DFT results

Within r2SCAN, CaLa2B10O19 in No. 5 is found to have a net spin moment of 0.00 Bohr magnetons per atom. Bi7ScSb8O32 in No. 5 was studied in r2SCAN, where its net spin moment equals 0.00 Bohr magnetons per atom. Within r²SCAN+rVV10, GeICl3 in P21/m is found to have a net spin moment of 0.00 Bohr magnetons per atom. Sr4BiOsV6O22 in No. 1 was studied in r2SCAN (remark: the magnetic order is undecided), where its net spin moment equals 0.03 Bohr magnetons per atom. Within r²SCAN+U, cupromolybdite (Cu3Mo2O9) is found to have a net spin moment of 0.00 Bohr magnetons per atom. Within r2SCAN, Mo16Ni31Sn in No. 42 is found to have a net spin moment of 0.00 Bohr magnetons per atom. HfAl7 in No. 225 was studied in r2SCAN, where its net spin moment equals 0.00 Bohr magnetons per atom. Within HSE06, Bi2TiO5 in No. 36 is found to have a net spin moment of 0.00 Bohr magnetons per atom. Mg2Ti3O8 in No. 186 was studied in HSE06, where its net spin moment equals 0.00 Bohr magnetons per atom. Within r²SCAN+rVV10, Li2InBi in No. 225 is found to have a net spin moment of 0.00 Bohr magnetons per atom. Cd8Zn23AuTe32 in P-42m was studied in r²SCAN+rVV10, where its net spin moment equals 0.00 Bohr magnetons per atom. CeNBr in No. 129 was studied in HSE06+D3, where its net spin moment equals 0.00 Bohr magnetons per atom.